Simulation summary

crystal, system, method, remark, "common logarithm of the forward reaction rate coefficient (per second, from the adsorbed state) at 250 °C"
"hydroxylated m-HfO2(-111) (2.3 terminal OH/nm², 2.3 bridging OH/nm²)", "reaction O-H* + Hf(NMe2)4 → O-Hf(NMe2)3* + HNMe2 (Hf(NMe2)4 = tetrakis(dimethylamido)hafnium) at a full inhibitor layer of (dimethylamino)trimethylsilane (bound by SiMe3(NMe2) + H* → SiC3H9* + C2H7N; 3.1 per nm²), 10 Pa gas pressure, 1.31 nm² cell", transition-state theory on optB88-vdW//r2SCAN+rVV10, "not checked against measurements; from a constrained structure, not a true saddle; with estimated vibrations", -39.2